Simulation summary

Task: estimate the optB88-vdW//rev-vdW-DF2 result for the reaction Al(acac)(CH3)* → Al(CH3)* + acac* on Pt(111) (acac: acetylacetonate) (remark: this method puts whole depositions too far uphill).
Answer: energy change of the surface reaction, each species adsorbed on its own 1.37 eV

Q: What does PBEsol on HSE06 geometries give for a defect pair of a substitutional sulfur atom and the nickel interstitial in Si (silicon) (charge +1, spin 1/2, about C1 symmetry, nucleus: Si with 4 Si at 2.35 to 2.36 Å, 4.64 Å from the atom with the most spin)?
A: The net spin within the atom's Voronoi cell is 0.019 electrons.

Task: estimate the PBEsol on r2SCAN geometries result for vacancy-mediated migration of osmium in ZrN (zirconium mononitride) (space group Fm-3m, no. 225) (occupying the N lattice site, associated with a missing N atom) (remark: not checked against measurements; activation energies built on it missed their lab check).
Answer: migration energy for three-dimensional diffusion 3.16 eV and maximum saddle-point energy of the dopant-moving jumps, with the lowest dopant–vacancy pair as zero 1.95 eV

Q: What does HSE06 hybrid DFT give for the silicon interstitial in ordered Ga0.75Al0.25P (space group P-43m, no. 215) (ordered phase of the alloy) (remark: a lower state may be missing; the guest may have taken a host atom's site; a charge may not be stable; this method missed its lab check)?
A: The ε(0/-2) − E_v is 2.01 eV and the E_c − ε(0/-2) is 0.28 eV.

Q: What does rev-vdW-DF2 give for Ru(C6H6)(chd) adsorbed on Al-terminated RuAl(100) precovered with 1.9 CH3CH(CH2)CH3 per nm² (1.61 nm² cell, chd: 1,3-cyclohexadiene)?
A: The Bader net charge Q_ads is -1.48 e, the change in surface work function after adsorption is -0.07 eV and the highest harmonic vibrational frequency of the adsorbate is 3066 cm^-1.

Q: What does r2SCAN on r2SCAN+rVV10 geometries give for the reaction Si-N + HCl → Si-Cl + H-N of one molecule with one Si-N bond in amorphous Si2N2O (at one 1.72 Å bond picked as typical, with the attacked Si bonded to 4 N, and the leaving N to 3 Si at angles of 118° and 128° to the bond) (remark: the same calculation in r2SCAN+rVV10 missed its lab check on reaction energies; a learned potential made the glass; other bonds change too; the molecule splits at another bond first; the attacked bond doesn't fully break)?
A: The product-state energy with the free molecule plus empty glass as the zero of energy (negative = more stable) is 1.75 eV.

Q: What does PBE0-D3(BJ) on r2SCAN+rVV10 geometries give for one NH3 molecule in amorphous SiO_x (x = 1.5) in a supercell of composition Si44O66 (most favorable site in one cell, center to nearest glass atom 2.47 Å before insertion, shortest contact after insertion 2.18 Å for N–Si) (remark: not checked against measurements; the glass is a bond-switching model)?
A: The solution energy E_sol (gas-phase reference, negative = bound) is -0.68 eV.

Task: estimate the HSE06 on r2SCAN geometries result for an excess Co atom in non-crystalline HfAl2O5 (charge: +2, configurational average over supercells) (remark: not checked against measurements; a learned potential made the glass; a lower path may be missing).
Answer: barrier for 10 Å migration out of its deepest site 2.15 eV